First-principles data

Compound; Space group; Case; experiment; Functional; Result
low-cristobalite AlPO4; C222_1; compare: elements; AlPO4 (phase not stated): formation enthalpy = -1733 kJ/mol (298 K); BEEF-vdW; "E_f (BEEF-vdW) -2.647 eV per atom; BEEF-vdW ensemble standard deviation of the formation energy 0.237 eV per atom"
Fe1 I2 Li3 Se2; P-4m2; compare: mixture; -; BEEF-vdW; "E_f (BEEF-vdW) -0.918 eV per atom; BEEF-vdW ensemble standard deviation of the formation energy 0.104 eV per atom; ensemble spread of the energy of decomposition into competing phases 60 meV/atom; share of ensemble functionals that energetically favor it over the mixture of competing phases 38 %"
C1 Co3 Sc1; Pm-3m; compare: mixture; -; BEEF-vdW; "E_f (BEEF-vdW) -0.236 eV per atom; BEEF-vdW ensemble standard deviation of the formation energy 0.097 eV per atom; ensemble spread of the energy of decomposition into competing phases 57 meV/atom; share of ensemble functionals that energetically favor it over the mixture of competing phases 55 %"
B1 Cl2 Ga1 H4; P2_1/m; compare: elements; -; BEEF-vdW; "E_f (BEEF-vdW) -0.391 eV per atom; BEEF-vdW ensemble standard deviation of the formation energy 0.100 eV per atom"
Ni1 P1 W1; P-62m; compare: mixture; -; BEEF-vdW; "E_f (BEEF-vdW) -0.318 eV per atom; BEEF-vdW ensemble standard deviation of the formation energy 0.158 eV per atom; ensemble spread of the energy of decomposition into competing phases 90 meV/atom; share of ensemble functionals that energetically favor it over the mixture of competing phases 37 %"
Be2 N2 O1 Si1; I-4m2; compare: mixture; -; BEEF-vdW; "E_f (BEEF-vdW) -1.667 eV per atom; BEEF-vdW ensemble standard deviation of the formation energy 0.240 eV per atom; ensemble spread of the energy of decomposition into competing phases 3 meV/atom; share of ensemble functionals that energetically favor it over the mixture of competing phases 0.0 %"
La3Cr2N6; I4/mmm; compare: mixture; -; BEEF-vdW; "E_f (BEEF-vdW) -0.989 eV per atom; BEEF-vdW ensemble standard deviation of the formation energy 0.206 eV per atom; ensemble spread of the energy of decomposition into competing phases 24 meV/atom; share of ensemble functionals that energetically favor it over the mixture of competing phases 0.0 %"
As6 Ti5; P-31m; compare: mixture; -; BEEF-vdW; "E_f (BEEF-vdW) -0.731 eV per atom; BEEF-vdW ensemble standard deviation of the formation energy 0.143 eV per atom; ensemble spread of the energy of decomposition into competing phases 43 meV/atom; share of ensemble functionals that energetically favor it over the mixture of competing phases 12 %"